r2SCAN ΔSCF on r2SCAN+rVV10 geometries predicts that a C atom (in a molecule with no bond to the surface; bonded to 2 H, C and S; one of 2 alike) of intact adsorbed Et2S on low-cristobalite SiO2 (101) facet terminated by single silanols at 4.9/nm² (adsorbed at a surface density of 0.61 × 10¹⁴ per cm²) (remark: not checked against measurements) has a core-level C 1s binding-energy shift (relative to C bonded to 2 H, C and S in gaseous Et2S) of -0.33 eV, an initial-state part of the C 1s shift (relative to C bonded to 2 H, C and S in gaseous Et2S) of 0.40 eV and a final-state (screening) part of the C 1s shift (relative to C bonded to 2 H, C and S in gaseous Et2S) of -0.73 eV.
HSE06 ΔSCF on r2SCAN+rVV10 geometries gives a C atom (in C2F3O2; bonded to 3 F and C) of reacted CF3COOH (split into C2F3O2 (on Hf) and H (on O)) on bare, unpassivated (-111) surface of the monoclinic polymorph of HfO2 (adsorbed at a surface density of 0.76 × 10¹⁴ per cm²) (remark: not checked against measurements; other products may be lower) a BE(C 1s) − BE(C 1s, C bonded to 3 F and C in CF3COOH gas) of -1.57 eV.